Computed values

GGA-PBEsol run on CuFeS2O8 [C2/m, #12] finished: mean distance from the Cu site to its 2 nearest neighbours = 1.930 Å
rVV10 run on SnCuO2 [Cm, #8] finished: mean distance from the Cu site to its 2 nearest neighbours = 1.906 Å